Computed values

| compound | symmetry | system | functional | result |
|---|---|---|---|---|
| strontium ruthenium rhodium phosphide SrRuRhP₂ | I4̄m2 | (100) surface, 7.9 Å film | r2SCAN+SOC | density of states within about 0.2 eV of the Fermi level 0.453 states/eV per atom |
| wurtzite MgTe | P63mc | Fe substituting for Mg, 1 in 24 | DFT-PBEsol | net spin moment of the cell 4 μB; largest spin moment on one atom 3.257 μB |